Computed values

crystal, space group, system, theory, result
chalcopyrite SnMgAs2, I-42d, "(1 1 0)-oriented surface, atoms: as cut", r2SCAN+rVV10, VBM depth below vacuum (semi-local functional) 4.95 eV; electron affinity Eea calculated with a semilocal XC functional 3.94 eV
BiBO3, P21/c, -, r2SCAN, volumetric mass density 6.77 g cm⁻³; energy relative to competing phases 0 meV atom⁻¹; cohesion energy 5.38 eV atom⁻¹
RhSrLi2, Pmmn, -, the RPA on formation and cohesion (on r2SCAN's orbitals), RPA formation energy -0.10 eV atom⁻¹; cohesive energy in the random-phase approximation 2.61 eV atom⁻¹
NpSc2O6, P321, -, r2SCAN, calculated Eg (direct) 2.04 eV
Ga2SeS2, I41md, -, an optimally tuned hybrid with spin-orbit coupling, calculated energy band gap 4.20 eV
cubic Pt3Zr, -, (1 1 1)-oriented surface, "RPA, on RPBE's structures", adsorption energy ΔE_ads of H at the random-phase approximation (RPA) level -0.62 eV; ΔE_ads of CO at the RPA level -1.17 eV; atomic hydrogen adsorption energy minus CO adsorption energy within the random-phase approximation (RPA) 0.55 eV
KCuTiTe3, P21/m, -, r2SCAN+rVV10, atomic volume 27.8 A^3/atom
Zr3ZnN, Cmcm, -, HSE06, calculated energy band gap 0.00 eV
MoTa2Ti3B4, Amm2, (0 0 1)-oriented surface, r2SCAN, surface energy per unit area 3.04 J/m^2
Zn3Se2S, Cc, (3 3 -1)-oriented surface, r2SCAN, surface energy per unit area 0.46 J/m^2
Zr5Ge3, P63/mcm, (11-22)-oriented surface, PBEsol, surface energy per unit area 1.92 J/m^2
Cd4TeSe3, P-43m, (210) surface, r2SCAN+rVV10, surface energy per unit area 0.64 J/m^2